PtGe2SSe2 in P3m1; DFT-PBEsol; lowest ω_opt(Γ) (< 0 if imaginary): -85.15 cm^-1
Y4Ir7Ge6 in Im-3m; DFT-PBEsol; lowest ω_opt(Γ) (< 0 if imaginary): 61.39 cm^-1
InSbS3Se in P1; PET-OMat-S (machine-learned potential); lowest ω_opt(Γ) (< 0 if imaginary): 46.57 cm^-1
Pu in Fddd, (010) in-plane biaxial strain of +3.6%; DFT-PBEsol; lowest ω_opt(Γ) (< 0 if imaginary): 133.9 cm^-1
WMo8 in I4/mmm; DFT-PBEsol; lowest ω_opt(Γ) (< 0 if imaginary): 126.0 cm^-1
Na3NbO8 in I-42m; MACE-MPA-0 (machine-learned potential); lowest ω_opt(Γ) (< 0 if imaginary): -33.09 cm^-1
Pd3Mg7 in Im-3m; PET-OMat-S (machine-learned potential); lowest ω_opt(Γ) (< 0 if imaginary): -57.41 cm^-1
Ni4SnSi3 in Cmm2; DFT-PBEsol; lowest ω_opt(Γ) (< 0 if imaginary): 37.06 cm^-1
Xe in P63/mmc; rVV10; lowest ω_opt(Γ) (< 0 if imaginary): 24.59 cm^-1
SnGe3Si10 in R3m; PET-MAD-S 1.6 (machine-learned potential); lowest ω_opt(Γ) (< 0 if imaginary): 39.82 cm^-1
half-Heusler ZrPdPb in F-43m; DFT-PBEsol; lowest ω_opt(Γ) (< 0 if imaginary): 148.7 cm^-1; extraordinary minus ordinary refractive index: 0.000
Sn2TiS4Se2 in P3m1; PET-MAD-S 1.6+D3(BJ) (machine-learned potential); lowest ω_opt(Γ) (< 0 if imaginary): 22.02 cm^-1
RbMg3CdP3 in Pmm2; DFT (LDA); lowest ω_opt(Γ) (< 0 if imaginary): 49.48 cm^-1
YSeS in Cm; MACE-MPA-0 (machine-learned potential); lowest ω_opt(Γ) (< 0 if imaginary): 64.53 cm^-1
KIrS2 in P6_3/mmc; PET-OMat-S (machine-learned potential); lowest ω_opt(Γ) (< 0 if imaginary): 35.78 cm^-1
HfAgZn6 in P4/mmm; PET-MAD-S 1.6 (machine-learned potential); lowest ω_opt(Γ) (< 0 if imaginary): 83.62 cm^-1
Mo2WGa3O12 in C2/m; SevenNet-l3i5 (machine-learned potential); lowest ω_opt(Γ) (< 0 if imaginary): -83.51 cm^-1
PbSi8C in R3m; hybrid DFT (HSE06); lowest ω_opt(Γ) (< 0 if imaginary): 44.77 cm^-1
C30H32N2O2 in P-1, under an applied pressure of 4 GPa; HSE06+D3(BJ) (remark: doubtful: the cell isn't fully relaxed); lowest ω_opt(Γ) (< 0 if imaginary): 66.56 cm^-1
SnPb5SeTe5 in Pm; PET-OMat-S (machine-learned potential); lowest ω_opt(Γ) (< 0 if imaginary): 12.63 cm^-1
C3H6NSb in C2/c, under an applied pressure of 3 GPa; r2SCAN+D3(BJ); lowest ω_opt(Γ) (< 0 if imaginary): 38.69 cm^-1
Li2NbVTe4 in P-6m2; PET-OMat-S (machine-learned potential); lowest ω_opt(Γ) (< 0 if imaginary): 42.15 cm^-1
Ca4In4AsP3 in Pm; PET-OMAD-S (machine-learned potential); lowest ω_opt(Γ) (< 0 if imaginary): 38.35 cm^-1
Sc3S4 in Cmmm; DFT (LDA); lowest ω_opt(Γ) (< 0 if imaginary): 141.8 cm^-1